GeSi3 (space group P-4m2), interstitial Mo, an ordered alloy by DD-RSH-CAM => nearest-neighbor Mo-Si distance (charge state +1) 2.44 Å, nearest-neighbor Mo-Si distance (charge state 0) 2.43 Å